Simulation summary

crystal; symmetry; system; functional; remark; result
InGaZnO4 quenched into the amorphous state at 270 K ps⁻¹; -; "O atom (of a hydroxyl; neighbours Ga at 1.92 Å (which has 4 O), Ga at 2.12 Å (5 O), Zn at 2.28 Å (5 O); H at 1.014 Å; 1.01 Å from the defect) at interstitial H (charge -1; as a hydroxyl; nearest metals Ga at 2.5 Å, Ga at 2.6 Å, Zn at 2.6 Å, In at 2.7 Å and Ga at 2.8 Å)"; r2SCAN meta-GGA; "such values missed their lab check; a learned potential made the glass; it may ionize in a larger cell; metals trap two of the electrons, and in HSE06 such forms are almost never as stable as charge +1; includes a lasting rearrangement of the glass; the sign means little, as η is near 1"; "C_Q(¹⁷O) 3.95 MHz; asymmetry ηQ of the quadrupole coupling tensor 0.87"
AlMe2Cl adsorbed on α-quartz SiO2(10-10) with 7.6 vicinal silanols per nm²; -; molecular adsorption, coverage 0.76 nm⁻²; r²SCAN+rVV10; -; "adsorbate net charge from Bader analysis 0.07 e; ΔE_vac on adsorption 0.35 eV"
the gas-phase dissociative ionization e⁻ + GeMe(OH)2 → Ge(OH)2 + CH3⁺ + 2 e⁻; -; -; ωB97M-V//ωB97X-D3(BJ); not checked against measurements; thermodynamic energy threshold E_thr at 0 K 10.67 eV
ferroelectric orthorhombic HfO2; -; point defect P_{O}, 4a Wyckoff site, 3 Hf + 1 O neighbours at a mean 2.21 Å, growth conditions most favourable to the defect, Δμ_P = -0.16 eV, Δμ_O = -4.32 eV; r²SCAN with HSE06 band edges; "an unsure finite-size correction; not checked against measurements"; "formation energy at the VBM for charge state +7 -13.77 eV; formation energy at the VBM for charge state +5 -8.94 eV; formation energy at the VBM for charge state +4 -5.84 eV"
gas-phase dissociative ionization e⁻ + SiHMe → SiH + CH3⁺ + 2 e⁻; -; -; B2GP-PLYP-D3(BJ)//ωB97X-D3(BJ); not checked against measurements; thermodynamic energy threshold E_thr at 0 K 12.81 eV
Si(111) with a single fluorine atom chemisorbed on each first-layer silicon atom; -; etch step (*Si)3SiF + MeOH(g) → (*Si)3Si(OCH3) + HF(g) (MeOH replacing F), 1.15 nm² surface cell; HSE06-D3(BJ)//r²SCAN+rVV10 with a ωB97M-V cluster correction; r2SCAN+rVV10 missed its lab check on barriers; "activation energy from the adsorbed state 0.89 eV; transition state energy ETS referenced to the free reactants 0.57 eV; activation energy of the reverse reaction starting from the adsorbed products 0.63 eV; overall energy barrier (largest increase from any state to a subsequent one, including desorption) 0.89 eV"
bare Ru(0001); -; "reaction Ru(PhEt)(Et-chd) → Ru(PhEt)* + Et-chd* (Ru(PhEt)(Et-chd) = (1-ethyl-1,4-cyclohexadiene)(ethylbenzene)ruthenium) at a full inhibitor layer of aniline (bound by aniline → C6H6N* + ½ H2; 1.9 per nm²), 1.57 nm² cell"; optB88-vdW//r²SCAN+rVV10; "not checked against measurements; a spectator ligand has slipped on or left its metal; its electronic state is in doubt; the inhibitors move aside, over an unknown barrier"; reaction energy to the adsorbed products, relative to the separated reactants -0.52 eV
YSi; Cmcm; 0.2 at.% excess Si; r²SCAN + transition-state theory with r²SCAN vibrations; "this method missed its lab check on diffusion in compounds; a lower path may exist"; "Ea of the net-transport (non-tracer) diffusivity of Y along a at 300 °C 2.00 eV; log₁₀ of the a-axis Y diffusivity for net mass transport (not the tracer diffusivity) in cm²/s at 100 °C -32.6; log₁₀ of the a-axis Y diffusivity for net mass transport (not the tracer diffusivity) in cm²/s at 300 °C -23.1; log₁₀ of the a-axis Y diffusivity for net mass transport (not the tracer diffusivity) in cm²/s at 400 °C -20.5; pre-exponential factor of the net-transport (not tracer) diffusion coefficient of Y along a 3e-06 cm²/s; activation volume for net-transport (non-tracer) diffusion of Y along the a axis 1.14 atomic volumes"
zircon-type HfSiO4; -; point defect Si_{Hf}, charge -1, spin 1/2, about C1 symmetry, nucleus: O with 1 Si at 1.59 Å and 1 Hf at 2.08 Å, 2.7 Å from the atom with the most spin; PBEsol on HSE06 geometries; -; "isotropic part of the ¹⁷O hyperfine tensor -53.6 MHz; b(¹⁷O) in A∥ = a + 2b -5.34 MHz; ¹⁷O quadrupole coupling constant -2.39 MHz; local spin population from Voronoi analysis 0.052 electrons"
lone Ni atom adsorbed on Cu(111) with both in-plane lattice constants expanded by 1.5%; -; -; transition-state theory on PBEsol with r²SCAN+rVV10's prefactor; "not checked against measurements; only a scale, as the barrier is under 3 kT"; "site-to-site jump frequency per path along the easiest direction at 25 °C 2.5e+11 s⁻¹; site-to-site jump frequency per path along the easiest direction at 100 °C 3.8e+11 s⁻¹; site-to-site jump frequency per path along the easiest direction at 250 °C 6.3e+11 s⁻¹; site-to-site jump frequency per path along the easiest direction at 400 °C 8.4e+11 s⁻¹"
wurtzite AlN; P63mc; C on N's site next to Si on Al's site, in its lowest form at each charge; DD-r²SCAN; "the pair may not be bound; not checked against measurements"; "relaxation volume at charge +2, Fermi level at the top of the valence band 2.3 Å3; relaxation volume (charge state +2, electron reservoir at the CBM) 16.3 Å3; linear strain dependence of the formation energy under in-plane biaxial tension on (001), defect charge +2, Fermi level pinned at the valence band edge 122 meV/%; strain sensitivity of the defect formation energy under [100] uniaxial tensile stress, signed minimum over orientations (q = +2, Fermi level at VBM) 20 meV/%; maximum strain derivative of the defect formation energy over orientations, uniaxial tension along [100], charge state +2, Fermi level at the VBM 91 meV/%"
β-Si3N4(0001) terminated with 6.0 NH2/nm² and 6.0 NH/nm²; -; etch step (*N)2(*NH)Si(NH2) + HCl(g) → (*N)2(*NH)SiCl + NH3(g) (HCl replacing NH2), 1.50 nm² surface cell; r²SCAN+rVV10; the saddle covers only a later part of the step; "net Bader charge on the reacting Si atom at the saddle point 3.09 e; net Bader charge on the reacting N atom at the saddle point -1.09 e; net Bader charge on the reacting Cl atom at the saddle point -0.78 e; net Bader charge on the reacting H atom at the saddle point 0.36 e"
AbC/AcB structure of antiparallel (AP) bilayer PtS2; -; under a normal load of 2 GPa, stacking sequence read from the bottom, uppercase = anion; HSE06-D3(BJ) on r²SCAN+rVV10 geometries; not checked against measurements; potential step ΔV (upper minus lower vacuum) 134.4 mV
unsupported 6-cation-layer ZrO2 (110) slab cleaved from the tetragonal P42/nmc phase; -; indexing cell 3.6 Å × 3.6 Å × 5.2 Å, HF uptake of 1 per 26 Å² per side; r²SCAN+rVV10; "not checked against measurements; it may have no barrier to the lower form; only metastable"; "surface energy σ (mean of both faces, relative to the crystal and free HF at 0 K) 0.66 J m⁻²; excess energy over the bulk monoclinic (P21/c) polymorph and free HF molecules at 0 K 243.1 meV per cation; E_ads per HF on the clean slab (negative if exothermic) -2.436 eV; relative energy (vs. this slab's lowest-energy structure found) 150 meV per cation"
a free-standing (112) film of 8 cation layers cut from tetragonal (P42/nmc) Hf0.5Zr0.5O2; -; indexed on a 3.6 × 3.6 × 5.2 Å cell, Hf and Zr in alternate planes, with 3 × (O added as a peroxide) on each face per 37 Å² cell; PBEsol on r²SCAN+rVV10 geometries; "not checked against measurements; it may have no barrier to the lower form; rough, as the bare film leaves this phase; only metastable"; reaction energy per O added to the bare film as a peroxide from O2 (negative if favourable) 0.355 eV
GaN (P63mc) with Be on 2.78% of the Ga sites (1.2×10²¹ cm⁻³); -; periodic array of neutral dopants, at the undoped r2SCAN lattice, no spin-orbit coupling; TASK on r²SCAN geometries; not checked against measurements; "dopant-induced VB edge shift (host-core reference) 0.075 eV; fraction of spectral weight preserved at the valence band edge 96 %; Be share of the VB edge 0.4 %; energy shift of the bottom of the conduction band on doping, with the cores of the host atoms lined up 0.085 eV; unfolded spectral weight of the conduction band minimum 99 %; percentage contribution of beryllium to the conduction band minimum (CBM) 0.4 %"
non-crystalline In–Ga–Zn oxide with [In]:[Ga]:[Zn] = 2:1:2; -; "Zn atom (bonded to 4 O; 2.96 Å from the defect) at an O vacancy holding two H (charge +2; as one H on metal and a hydroxyl; the missing O was bonded to 2 In and 2 Zn; nearest metals In at 2.2 Å, In at 2.6 Å, Zn at 2.7 Å, Zn at 3.0 Å and In at 3.8 Å)"; r2SCAN meta-GGA; "not checked against measurements; a learned potential made the glass; the structure isn't a minimum in HSE06; without the cell's charged background, about 0.2 eV higher per unit of positive charge; with the core hole its sign may differ"; "Zn 1s binding energy shift without final-state effects, relative to the Zn average in the defect-free film 0.07 eV; Zn 1s BE shift (initial state only, same atom, defective minus pristine) 0.21 eV"
gaseous MgCp2(NCMe); -; NCMe: acetonitrile; PBE0-D3(BJ); -; "shortest Mg-C bond length (center to ligand) 2.383 Å; max. Mg-C bond length (central atom to ligand) 2.446 Å; interatomic distance between the central magnesium atom and the nitrogen atom of the ligand 2.195 Å; IAO charge on the central Mg 1.75 e; central-atom Mg charge from Bader charge analysis 1.74 e"
gas-phase reaction Be(OH)2 → Be(OH) + OH; -; -; a collision-limit estimate on CCSD(T)//PBE0-D3(BJ); not checked against measurements; "log10(k∞,max/s⁻¹) at 200 °C -46.3; log10(k∞,max/s⁻¹) at 300 °C -35.2; log10(k∞,max/s⁻¹) at 400 °C -27.4"
L12 Al3Sc; -; point defect Mo_{Al}; DFT (PBEsol); not checked against measurements; "Ω_rel 2.1 Å3; minimum dE_f/dε over defect orientations for biaxial tensile strain in the (001) plane -39 meV/%; upper bound over defect orientations of the formation energy change per unit tensile biaxial strain in the (001) plane 21 meV/%; strain derivative of the defect formation energy for uniaxial stress along [100] (tensile strain positive), minimum over defect orientations -41 meV/%; maximum ∂E_form/∂ε over orientations, uniaxial tension along [100] with lateral relaxation 9 meV/%"
non-crystalline In–Ga–Zn oxide with [In]:[Ga]:[Zn] = 2:2:1; -; In atom (bonded to 6 O at 2.10 to 2.35 Å), melt-quench model no. 8, without defects; r²SCAN with semicore states; "such values missed their lab check, which had only other elements; a learned potential made the glass"; ¹¹⁵In nuclear quadrupole coupling constant (C_Q) -146 MHz
Mo(CO)2 on N-precovered Mo(110) (10.7 N/nm²); -; surface cell area 1.12 nm²; rev-vdW-DF2; "the surface itself rearranges; the layer has a lower arrangement that the search missed"; "q_ads (Bader) 0.46 e; adsorption-induced work function change -0.31 eV; maximum harmonic vibrational wavenumber of the adsorbate 2004 cm^-1"
clean TiN(100); -; "reaction SiMe2(tBu)(NMe2) → C8H20NSi* + H* (by C-H scission, with the H going to the surface's N; SiMe2(tBu)(NMe2) = (tert-butyl)(dimethylamino)dimethylsilane), surface cell area 1.16 nm², p = 10 Pa"; transition-state theory on rev-vdW-DF2//r²SCAN+rVV10; "this method missed its lab check on sticking probabilities; with estimated vibrations"; lg(k/s⁻¹) for the reaction starting from the adsorbed state, 250 °C 3.2
IrCl⁺ + NH2 + 2e⁻ channel in electron ionization of gas-phase IrCl(NH2); -; -; CCSD(T)//ωB97X-D3(BJ); "not checked against measurements; a ground state's spin is unsure; spin-contaminated"; thermodynamic energy threshold E_thr at 0 K 12.58 eV